{"formula": "NaIrS2", "sg": "No. 166", "xc": "DFT (r2SCAN)", "mass density [g/cc]": 6.53, "E_hull (compound itself excluded from the hull) [meV per atom]": 16, "cohesion energy [eV atom⁻¹]": 4.38}
{"formula": "rock salt RbBr", "sg": "No. 225", "xc": "DFT (r2SCAN)", "mass density [g/cc]": 3.31, "cohesion energy [eV atom⁻¹]": 3.03, "observed": "density = 3.35 g/cm³ (face-centred cubic), cohesive energy = 3.12 eV per atom (NaCl structure)"}
{"formula": "Mg3Hf2Ni2", "sg": "Cmmm", "xc": "DFT (r2SCAN)", "mass density [g/cc]": 6.91, "E_hull (compound itself excluded from the hull) [meV per atom]": 29, "cohesion energy [eV atom⁻¹]": 4.14, "total DOS at the Fermi energy [per eV per atom]": 0.41}
{"formula": "SiF4", "sg": "No. 217", "xc": "r2SCAN+rVV10", "mass density [g/cc]": 2.40, "E_hull (compound itself excluded from the hull) [meV per atom]": -3327, "cohesion energy [eV atom⁻¹]": 5.07, "observed": "density = 2.18 g/cm³"}
{"formula": "double perovskite Sr2ScTaO6", "sg": "No. 14", "xc": "DFT (r2SCAN)", "mass density [g/cc]": 6.30, "E_hull (compound itself excluded from the hull) [meV per atom]": -76, "cohesion energy [eV atom⁻¹]": 6.76}
{"formula": "Hf5Ga3", "sg": "No. 140", "xc": "DFT (PBEsol)", "mass density [g/cc]": 12.07, "E_hull (compound itself excluded from the hull) [meV per atom]": 59, "total DOS at the Fermi energy [per eV per atom]": 0.99}
{"formula": "thortveitite-type In2Si2O7", "xc": "DFT (r2SCAN)", "mass density [g/cc]": 5.01, "E_hull (compound itself excluded from the hull) [meV per atom]": -22, "cohesion energy [eV atom⁻¹]": 5.60, "observed": "density = 5112 kg/m³"}
{"formula": "NaBeAsO4", "sg": "No. 146", "xc": "DFT (r2SCAN)", "mass density [g/cc]": 3.36, "cohesion energy [eV atom⁻¹]": 4.77}
{"formula": "Gd2Ti2O7", "sg": "No. 227", "xc": "DFT (r2SCAN)", "mass density [g/cc]": 6.58, "E_hull (compound itself excluded from the hull) [meV per atom]": -7, "cohesion energy [eV atom⁻¹]": 6.98, "observed": "density = 6660 kg/m³"}
{"formula": "monoclinic NaNiO2", "xc": "DFT (r2SCAN)", "mass density [g/cc]": 4.84, "E_hull (compound itself excluded from the hull) [meV per atom]": -26, "cohesion energy [eV atom⁻¹]": 4.25, "observed": "density = 4.72 g/cm³ (monoclinic low-temperature form)"}
{"formula": "Hf4CN3", "sg": "No. 194", "xc": "DFT (r2SCAN)", "mass density [g/cc]": 13.32, "cohesion energy [eV atom⁻¹]": 7.52, "total DOS at the Fermi energy [per eV per atom]": 0.232}
{"formula": "Li2SrSiSe4", "sg": "No. 121", "xc": "DFT (r2SCAN)", "mass density [g/cc]": 3.90, "E_hull (compound itself excluded from the hull) [meV per atom]": -22, "cohesion energy [eV atom⁻¹]": 3.86}
{"formula": "ordered Rb0.5Na2.5Hg", "sg": "No. 71", "xc": "DFT (r2SCAN)", "mass density [g/cc]": 3.50, "E_hull (compound itself excluded from the hull) [meV per atom]": 17, "cohesion energy [eV atom⁻¹]": 1.02, "total DOS at the Fermi energy [per eV per atom]": 0.45}
{"formula": "Cu2ZnSiTe4", "sg": "I-4", "xc": "DFT (r2SCAN)", "mass density [g/cc]": 5.72, "E_hull (compound itself excluded from the hull) [meV per atom]": 9, "cohesion energy [eV atom⁻¹]": 3.11, "observed": "Cu2ZnSiTe4 (tetragonal): density = 5.795 g/cm³ (from X-ray cell)"}
{"formula": "orthorhombic ZnSiN2", "sg": "Pna21", "xc": "DFT (r2SCAN)", "mass density [g/cc]": 4.91, "E_hull (compound itself excluded from the hull) [meV per atom]": -206, "cohesion energy [eV atom⁻¹]": 4.90}
{"formula": "L10 CrPt", "xc": "DFT (r2SCAN)", "mass density [g/cc]": 14.36, "cohesion energy [eV atom⁻¹]": 5.06, "total DOS at the Fermi energy [per eV per atom]": 0.55}
{"formula": "Rb2S5", "sg": "No. 19", "xc": "DFT (r2SCAN)", "mass density [g/cc]": 2.68, "E_hull (compound itself excluded from the hull) [meV per atom]": -14, "cohesion energy [eV atom⁻¹]": 3.05, "observed": "density = 2.618 g/cm³ (rhombic, 288 K)"}
{"formula": "BaLu2Te4", "sg": "No. 62", "xc": "DFT (PBEsol)", "mass density [g/cc]": 7.18, "E_hull (compound itself excluded from the hull) [meV per atom]": -37}
{"formula": "CaNi12B6", "sg": "R-3m", "xc": "DFT (r2SCAN)", "mass density [g/cc]": 7.12, "E_hull (compound itself excluded from the hull) [meV per atom]": -57, "cohesion energy [eV atom⁻¹]": 5.36, "total DOS at the Fermi energy [per eV per atom]": 0.45}
{"formula": "Sr2ZnMoO6", "sg": "No. 87", "xc": "DFT (r2SCAN)", "mass density [g/cc]": 5.79, "E_hull (compound itself excluded from the hull) [meV per atom]": 3, "cohesion energy [eV atom⁻¹]": 5.37}
{"formula": "Ca4MgO5", "sg": "No. 12", "xc": "DFT (r2SCAN)", "mass density [g/cc]": 3.40, "E_hull (compound itself excluded from the hull) [meV per atom]": 64, "cohesion energy [eV atom⁻¹]": 5.53}
{"formula": "Ca4PtO6", "sg": "No. 167", "xc": "DFT (r2SCAN)", "mass density [g/cc]": 5.34, "cohesion energy [eV atom⁻¹]": 5.40}
{"formula": "fluorite-type CoSi2", "sg": "Fm-3m", "xc": "DFT (r2SCAN)", "mass density [g/cc]": 5.09, "E_hull (compound itself excluded from the hull) [meV per atom]": -82, "cohesion energy [eV atom⁻¹]": 5.09, "total DOS at the Fermi energy [per eV per atom]": 0.32, "observed": "density = 4.9 g/cm³ (cubic, 298 K), cohesive energy = 341.1 kcal/mol (latent heat of sublimation)"}
{"formula": "As", "sg": "I213", "xc": "r2SCAN+rVV10", "mass density [g/cc]": 5.30, "E_hull (compound itself excluded from the hull) [meV per atom]": 37, "cohesion energy [eV atom⁻¹]": 3.02, "observed": "As (R-3m): cohesive energy = 69 kcal/mol (heat of sublimation); As (trigonal, R-3m): density = 5.7 g/cm³ (298 K)"}